1. Ni2RhSb (I-4m2): r²SCAN Rh-site Vzz 2.48 ×10²¹ V/m², EFG asymmetry parameter η at the Rh site 0.00, Sb-site Vzz -4.28 ×10²¹ V/m², EFG asymmetry parameter η at the Sb site 0.00, abs(CQ) for Sb 56.2 MHz, highest NQR transition frequency for Sb 16.9 MHz
2. BaRhPdIn2 (No. 129): r²SCAN Pd-site Vzz 8.11 ×10²¹ V/m², EFG asymmetry parameter η at the Pd site 0.00, abs(CQ) for Pd 129 MHz, highest NQR transition frequency for Pd 38.8 MHz
3. Y8PtAs3Se4 (No. 166): r²SCAN As-site Vzz 1.26 ×10²¹ V/m², EFG asymmetry parameter η at the As site 0.05, abs(CQ) for As 9.48 MHz, highest NQR transition frequency for As 4.74 MHz
4. Tl2AgCaCl5 (No. 36): r²SCAN+rVV10 Ag-site Vzz 7.51 ×10²¹ V/m², EFG asymmetry parameter η at the Ag site 0.64, Ca-site Vzz 0.91 ×10²¹ V/m², EFG asymmetry parameter η at the Ca site 0.77, abs(CQ) for Ca 0.899 MHz, highest NQR transition frequency for Ca 0.181 MHz
5. Li7MnN4 (No. 137): r²SCAN Mn-site Vzz 2.07 ×10²¹ V/m², EFG asymmetry parameter η at the Mn site 0.07, abs(CQ) for Mn 16.5 MHz, highest NQR transition frequency for Mn 4.95 MHz, N-site Vzz 2.60 ×10²¹ V/m², EFG asymmetry parameter η at the N site 0.52
6. rhombohedral AgTaO3 (No. 161): r²SCAN Ag-site Vzz 3.78 ×10²¹ V/m², EFG asymmetry parameter η at the Ag site 0.00, Ta-site Vzz -0.161 ×10²¹ V/m², EFG asymmetry parameter η at the Ta site 0.00, abs(CQ) for Ta 12.3 MHz, highest NQR transition frequency for Ta 2.64 MHz
7. Nb3V8Al (No. 156): r²SCAN Al-site Vzz 0.09 ×10²¹ V/m², EFG asymmetry parameter η at the Al site 0.00, abs(CQ) for Al 0.324 MHz, highest NQR transition frequency for Al 0.097 MHz
8. Si2Te2I (No. 2): r²SCAN+rVV10 I-site Vzz 70.0 ×10²¹ V/m², EFG asymmetry parameter η at the I site 0.09, abs(CQ) for I 1165 MHz, highest NQR transition frequency for I 349 MHz
9. BaPdZrSe3 (No. 11): r²SCAN+rVV10 Ba-site Vzz -5.83 ×10²¹ V/m², EFG asymmetry parameter η at the Ba site 0.21, abs(CQ) for Ba 33.3 MHz, highest NQR transition frequency for Ba 16.8 MHz, Zr-site Vzz -5.08 ×10²¹ V/m², EFG asymmetry parameter η at the Zr site 0.61
10. Pd3Cu2Au2 (No. 12): r²SCAN Cu-site Vzz 1.07 ×10²¹ V/m², EFG asymmetry parameter η at the Cu site 0.62, abs(CQ) for Cu 5.67 MHz, highest NQR transition frequency for Cu 3.01 MHz
11. Np2ZrS6 (C2/m): r²SCAN+rVV10 Zr-site Vzz 3.52 ×10²¹ V/m², EFG asymmetry parameter η at the Zr site 0.24, abs(CQ) for Zr 15.0 MHz, highest NQR transition frequency for Zr 4.44 MHz
12. Cu2NiAl (No. 59): r²SCAN Cu-site Vzz -0.58 ×10²¹ V/m², EFG asymmetry parameter η at the Cu site 0.62, abs(CQ) for Cu 3.06 MHz, highest NQR transition frequency for Cu 1.63 MHz, Ni-site Vzz -1.92 ×10²¹ V/m², EFG asymmetry parameter η at the Ni site 0.83
13. Pd4Cu2Ag3 (No. 12): r²SCAN Cu-site Vzz 0.87 ×10²¹ V/m², EFG asymmetry parameter η at the Cu site 0.81, abs(CQ) for Cu 4.65 MHz, highest NQR transition frequency for Cu 2.57 MHz
14. C14H10Br2Cu2N4 (No. 14): r²SCAN+rVV10 Cu-site Vzz 4.49 ×10²¹ V/m², EFG asymmetry parameter η at the Cu site 0.76, abs(CQ) for Cu 23.9 MHz, highest NQR transition frequency for Cu 13.1 MHz, Br-site Vzz -12.1 ×10²¹ V/m², EFG asymmetry parameter η at the Br site 0.46
15. ZnIn2TeS3 (No. 10): r²SCAN+rVV10 Zn-site Vzz -2.98 ×10²¹ V/m², EFG asymmetry parameter η at the Zn site 0.86, abs(CQ) for Zn 8.79 MHz, highest NQR transition frequency for Zn 2.38 MHz, Te-site Vzz -18.7 ×10²¹ V/m², EFG asymmetry parameter η at the Te site 0.34
16. VMo4Rh5 (No. 47): r²SCAN V-site Vzz 1.64 ×10²¹ V/m², EFG asymmetry parameter η at the V site 0.84, abs(CQ) for V 2.06 MHz, highest NQR transition frequency for V 0.408 MHz